When Si-Ge bond breaking by H2O, with assistance from NH3, in the water-solvated Si(GeH3)3-GeH3 cluster model of SiGe (associative attack at 1 molar etchant, with 3 more water molecules included explicitly) is calculated with ωB97M-V/SMD//B3LYP-D4 (remark: this method missed its lab check), the Gibbs free energy of the product complex relative to the separated reactants at 25 °C is -11.4 kJ/mol.

When the aqueous etch step in which acetic acid breaks the W-O bond of the WO3 model cluster WO2(OH)-OWO2OH (3 additional explicit water molecules, 1 M etchant, pathway in which the metal first binds the incoming group) is calculated with r²SCAN-D4/SMD//B3LYP-D4 (remark: this method missed its lab check; includes the metal's uptake of water; the metal may hold too few waters; forms with a further bridge, which can be much lower, were left out), the Gibbs free energy of the product complex relative to the separated reactants at 25 °C is -24.4 kJ/mol.

We ran ωB97M-V/SMD//B3LYP-D4 on the aqueous-phase reaction of F⁻ with SiF3-SiH2OH (Si cluster model) that breaks the Si-Si bond (associative attack at 1 molar etchant, with 3 more water molecules included explicitly) (remark: this method missed its lab check) and found that its Gibbs free energy of the product complex relative to the separated reactants at 25 °C is -155.5 kJ/mol.

We ran ωB97M-V/SMD//B3LYP-D4 on the aqueous cleavage of the Si-Sb bond of SiF3-SbH2 (a cluster model of antimony-doped silicon) by HF (associative attack at 1 molar etchant, with 3 more water molecules included explicitly) (remark: this method missed its lab check) and found that its Gibbs free energy of the product complex relative to the separated reactants at 25 °C is -71.4 kJ/mol.